Calculated properties

We ran DFT (PBEsol) on a Na_Zr center in BaZrO3 (I4/mcm, No. 140) (1 out of 8) and found that its net spin magnetisation per cell is 2.986 Bohr magnetons and its largest single-site spin moment (m_max) is 0.325 Bohr magnetons.
When an O_F center in SrMoF6 (Fm-3m, No. 225) (1 out of 24) is calculated with HISS, the net spin magnetisation per cell is 7 Bohr magnetons and the largest single-site spin moment (m_max) is 1.312 Bohr magnetons.
When a neutral P vacancy (site 4 of 8) in In6GaAlP8 (R3m) (48-atom cell) is calculated with DFT-LDA (remark: doubtful), the net spin magnetisation per cell is 0.496 Bohr magnetons and the largest single-site spin moment (m_max) is 0.132 Bohr magnetons.
We ran r2SCAN meta-GGA on C substituting for N in willemite-II Si3N4 (I-43d) (1 in 16) and found that its net spin magnetisation per cell is 0.999 Bohr magnetons and its largest single-site spin moment (m_max) is 0.386 Bohr magnetons.
When Fe substituting for Zn in wurtzite ZnTe (P63mc) (1 in 18) is calculated with r²SCAN+rVV10, the net spin magnetisation per cell is 4 Bohr magnetons and the largest single-site spin moment (m_max) is 3.408 Bohr magnetons.
We ran DD-RSH-CAM on In substituting for Po in Rb2PoBr6 (Fm-3m) (1 in 4) (remark: doubtful) and found that its net spin magnetisation per cell is 1 Bohr magnetons.
We ran r²SCAN+rVV10 on a F_O center in CaLa2O4 (Fd-3m, No. 227) (1 out of 16) and found that its net spin magnetisation per cell is 1 Bohr magnetons and its largest single-site spin moment (m_max) is 0.089 Bohr magnetons.
We ran rev-vdW-DF2 on a Sb_Ge center in GeClBr (Pmn2_1, No. 31) (1 out of 8) (remark: doubtful: it relaxed to a cell whose proportions differ from the given one's by over 8%) and found that its net spin magnetisation per cell is 0.332 Bohr magnetons and its largest single-site spin moment (m_max) is 0.076 Bohr magnetons.
We ran DFT (PBEsol) on a Co_Pt center (site 3 of 3) in PtS (P4_2/m, No. 84) (12.5% Co doping) and found that its net spin magnetisation per cell is 0.970 Bohr magnetons and its largest single-site spin moment (m_max) is 0.846 Bohr magnetons.
We ran DFT (PBEsol) on a neutral F interstitial in CaZn3F8 (Cm) (36-atom cell) (remark: doubtful: the moment doesn't fit the electron count, so bands are partly filled on this k-mesh) and found that its net spin magnetisation per cell is 0.660 Bohr magnetons and its largest single-site spin moment (m_max) is 0.047 Bohr magnetons.
We ran HSE06 hybrid DFT on MnCd7As16 (C2, No. 5) (near configuration) and found that its net spin magnetisation per cell is 10 Bohr magnetons, its largest single-site spin moment (m_max) is 4.606 Bohr magnetons and its pair binding energy (negative = bound) is -0.004 eV.
When a neutral V_P center (site 4 of 4) in In6P4AsSb (C2, No. 5) (36-atom simulation cell) is calculated with HSE06 hybrid DFT (remark: doubtful), the net spin magnetisation per cell is 1 Bohr magnetons.
We ran HLE16 on a Co_Pd center in Fr2PdBr6 (Fm-3m, No. 225) (1 out of 4) and found that its net spin magnetisation per cell is 1.014 Bohr magnetons.
When P substituting for Se (next to 3 Mg and 1 Zn) in MgCd2ZnSe4 (P3m1) (1 in 16) is calculated with r²SCAN+D3(BJ) (remark: doubtful: the moment doesn't fit the electron count, so bands are partly filled on this k-mesh), the net spin magnetisation per cell is 0.800 Bohr magnetons and the largest single-site spin moment (m_max) is 0.227 Bohr magnetons.
We ran DFT (PBEsol) on a Fe_Ge center (5-fold site) in high-temperature Ru2Ge3 (1 out of 24) and found that its net spin magnetisation per cell is 4.076 Bohr magnetons and its largest single-site spin moment (m_max) is 3.121 Bohr magnetons.
We ran r2SCAN meta-GGA on Os substituting for Fe (6-fold site) in Fe3O4 (I41/amd) (1 in 12) (remark: doubtful) and found that its net spin magnetisation per cell is 52 Bohr magnetons.